ωB97M-V/SMD//B3LYP-D4 predicts that the aqueous oxidation of the Si-Si bond of Si(OH)3-SiH(SiH3)2 (a cluster model of silicon) by H2O2 (3 further explicit waters, etchant at 1 mol/L, multistep oxidation) (remark: this method missed its lab check) has an E$_{elec}$(PC) rel. to isolated reactants of -579.9 kJ mol⁻¹.